First-principles data

NaOH (Ama2) by r²SCAN+rVV10 => theoretical density 2.39 g/cm³, formation energy with respect to competing phases 22 meV per atom, atomisation energy per atom 3.56 eV atom⁻¹; vs experiment: NaOH (Cmcm): density = 2.03 g/cm³, cohesive energy = 3.4539 eV per atom (enthalpy of atomisation at 298 K)
orthorhombic MnBiF8 (#65) by r²SCAN+U => theoretical density 5.21 g/cm³, formation energy with respect to competing phases 74 meV per atom
monoclinic LiKO2 (#5) by DFT-r2SCAN => theoretical density 2.52 g/cm³, formation energy with respect to competing phases 83 meV per atom, atomisation energy per atom 3.34 eV atom⁻¹
trigonal TcVBr6 (#162) by r²SCAN+U+rVV10 => theoretical density 4.64 g/cm³